fergusonite yttrium orthoniobate (C2/c, no. 15), antisite Y on the Nb sublattice, defect formation energy minimized over growth conditions / r2SCAN with HSE06 band edges (remark: further charges may be stable) / formation energy with Fermi level in mid gap 0.65 eV
Hf7TiO16 (P1), F on O's site, site 1a at 0.35 0.71 0.39, in the growth that favours it most / r2SCAN with HSE06 band edges (remark: further charges may be stable) / formation energy with Fermi level in mid gap -0.84 eV
Bi$_2$MgO$_4$ (C2/m, no. 12), O-site F, 4i site at (0.38, 0, 0.55), under the growth conditions most favorable for the defect / r2SCAN with HSE06 band edges / formation energy with Fermi level in mid gap -0.16 eV
Li$_5$ReO$_6$ (C2/m, no. 12), Re-site W, defect formation energy minimized over growth conditions / r2SCAN with HSE06 band edges / formation energy with Fermi level in mid gap 0.71 eV